Computed values

formula  space group  method  remark  formation enthalpy [eV per atom]
Al2Mg2S2Se3  P-3m1, #164  DFT-LDA  doubtful: it includes the strain energy of another functional's geometry  -1.23
PbFCl-type NdSF  -  r2SCAN meta-GGA  -  -3.39
RhSc2Lu4O12  P1, #1  r2SCAN+rVV10  doubtful: it includes the strain energy of another functional's geometry  -3.22
CuPtRh6  C2/m, #12  DFT-LDA  doubtful: it includes the strain energy of another functional's geometry  0.04